Simulation summary

Task: estimate the optB88-vdW//rev-vdW-DF2 result for the elementary step AlH3* + * → AlH2* + H* on Ru(0001) (remark: this method puts whole depositions too far uphill).
Answer: surface reaction energy ΔE, each adsorbate in its own cell 0.00 eV

Task: estimate the r2SCAN+rVV10//rev-vdW-DF2 result for the bimolecular surface reaction of Al(CH3)3F and MoF5 adsorbates to Al(CH3)2F and Mo(CH3)F5 adsorbates on the (321) face of molybdenum (remark: this method puts whole depositions too far uphill; a bond is so stretched that an adsorbate may be little more than its pieces).
Answer: surface reaction energy ΔE, each adsorbate in its own cell 0.25 eV